First-principles data

Q: What does r2SCAN+rVV10 give for the reaction Si-CH3 + CH3OH → Si-OCH3 + CH4 of one molecule with one Si-CH3 bond in a-SiC:H with 42 at.% H (modeled as Si40C44H60) (silicon–carbon bond of 1.89 Å taken as representative, attacked silicon with 4 C neighbours, leaving carbon bonded to 3 H and 1 Si at 111°, 111° and 112° to the bond, in the product) (remark: the glass is a bond-switching model)?
A: The distance between the attacked Si and the O of the molecule is 1.66 Å.

Q: What does HSE06 ΔSCF give for an O atom (bonded to 3 Al at 1.77 to 1.84 Å; 2.6 Å from the defect's centre; 3.8 Å into the amorphous Al2O3 from the other interface) at an O vacancy (charge +2; 5.2 Å into the amorphous Al2O3 from the interface) in a stack of a-ZrO2/a-Al2O3 stack (remark: atoms' shifts narrowly missed their lab check; one small model of the interface; includes a wider rearrangement of the stack; includes this model's interface dipole)?
A: The O 1s core-level shift with respect to the mean binding energy in the interior of a-ZrO2 without the defect is 1.32 eV.